DFT results

| Crystal | Space group | Functional | Theoretical minimum direct band gap [eV] |
|---|---|---|---|
| K₂AuRhCl₆ | Fm-3m | hybrid DFT (HSE06) | 1.70 |